Computed values

1. orthorhombic GaZnAuTi (#47), neutral V_Au defect, 32-atom supercell, referenced to the pure elements: HSE06 (remark: doubtful: it includes the strain energy of another functional's geometry) E_f 1.79 eV
2. tetragonal CoSrSi (#129), neutral V_Si defect, 24-atom supercell, referenced to the pure elements: r2SCAN E_f 3.56 eV
3. In4Al3AsSb6 (P1), neutral Sb vacancy (site 2 of 6), 28-atom cell, from the pure elements: AM05 (remark: doubtful: it includes the strain energy of another functional's geometry) E_f 2.69 eV
4. monoclinic AlSc4YN6 (#12), neutral V_Sc defect (site 2 of 2), 36-atom supercell, referenced to the pure elements: HSE06 (remark: doubtful: it includes the strain energy of another functional's geometry) E_f 10.74 eV
5. trigonal Mo5Hf5Ge6 (#150), neutral Mo_Hf defect (8-fold site), 32-atom supercell, referenced to the pure elements: OFR2 (remark: doubtful: it includes the strain energy of another functional's geometry) E_f 1.11 eV
6. trigonal Ba3Se2Po (#164), neutral V_Ba defect (next to 6 Se), 24-atom supercell, referenced to the pure elements: PBEsol E_f 6.02 eV
7. orthorhombic InBiZnS4 (#74), neutral V_In defect, 28-atom supercell, referenced to the pure elements: r2SCAN E_f 4.52 eV
8. monoclinic Zn8Mg3Ca (#8), neutral V_Mg defect (next to 4 Mg and 12 Zn), 36-atom supercell, referenced to the pure elements: PBEsol E_f 1.10 eV